Simulation summary

AM05 run on Ag2 I4 Te1 (I4/m) (remark: without LO-TO splitting) finished: top zone-centre optical mode = 139 cm^-1
DFT (LDA) run on Cr1 Ni2 (P63/mmc) (remark: doubtful) finished: largest on-site spin moment = 0.000 μ_B
DFT-r2SCAN run on Al3B4N7 (R3m) finished: cell length a = 2.810 Å, lattice constant c = 48.25 Å, calculated density = 3.356 g cm⁻³, mean NN distance = 1.619 Å, shortest bond length from Al to its first coordination sphere = 1.786 Å, longest Al bond length in the first coordination shell = 1.873 Å
DD-r2SCANH run on chalcopyrite BeSiAs2 (I-42d) finished: computed energy band gap = 1.7 eV
DFT-r2SCAN run on Al3 As3 In1 P1 (Pm) finished: average P-site bond length (4 nearest neighbors) = 2.423 Å
r2SCAN+SOC run on Mg6La4CuAg (Fmm2) finished: volume = 27 Å³/atom
DFT-HSE06 run on Al1 Cu1 Ni1 Zn1 (P4mm), on the lattice of PdCuZnAl finished: computed energy band gap = 0.0 eV
WC run on Al2 Nb3 V3 (I4mm) finished: N(E) within ~0.4 eV of E_F = 0.832 states/eV per atom